1. Pnma MoO3(100) on Fddd Sc2Se3(001): r²SCAN+rVV10 work of separation 0.511 J/m², shortest distance across 2.25 Å, interface dipole 1.24 eV
2. Re(0001) on top of MoN(10−10): r²SCAN+rVV10 work of separation 3.77 J/m², work of adhesion (at most twice the metal's surface energy) 3.77 J/m², contact angle 79.8 degrees, spacing 1.63 Å
3. ZrTe2(0001) (P-3m1)/CoSn(0001) (P6/mmm): r²SCAN+rVV10 work of separation 0.998 J/m², shortest distance across 2.52 Å, contact potential 0.255 eV
4. CuZn(110) on top of SnO2-ended BaSnO3(001): r²SCAN+rVV10 (remark: this method failed a lab check: a work of adhesion's change between two substrates) work of separation 1.52 J/m², work of adhesion (at most twice the metal's surface energy) 1.52 J/m², contact angle 93.4 degrees
5. Ni(111) on PbF2(111) (fluorite structure): r²SCAN+rVV10 (remark: this method failed a lab check: a work of adhesion's change between two substrates) work of separation 0.840 J/m², work of adhesion (at most twice the metal's surface energy) 0.843 J/m², contact angle 131 degrees
6. R-3c Zr3O(0001) on Cmc21 Mg2PN3(100): r²SCAN+rVV10 (remark: this method failed a lab check: work of separation) work of separation 1.99 J/m²
7. I4/mmm In(101) on R-3m CuGaO2(11-20): r²SCAN+rVV10 (remark: this method failed a lab check: work of separation) work of separation 0.979 J/m²
8. Cu2SnTe3(010) (Imm2)/HoHg(100) (Pm-3m), lattice match 3: r²SCAN+rVV10 work of separation 2.53 J/m², shortest distance across 2.80 Å, contact potential 1.20 eV
9. P-3m1 Pr2O2Se(01-11) on P42/mnm SnO2(100): r²SCAN+rVV10 work of separation 0.879 J/m², shortest distance across 2.05 Å, interface dipole -0.993 eV
10. Cu6Sn5(100) (C2/c)/VH2(110) (Fm-3m): r²SCAN+rVV10 work of separation 1.85 J/m², shortest distance across 1.67 Å, contact potential 0.604 eV
11. LiPb(10-11) (R-3m)/LaVO4(001) (P21/c): r²SCAN+rVV10 (remark: this method failed a lab check: work of separation) work of separation 1.02 J/m²
12. SnSe(100) (Pnma)/Nd2O2S(0001) (P-3m1): r²SCAN+rVV10 work of separation 0.485 J/m², shortest distance across 2.31 Å, interface dipole 0.595 eV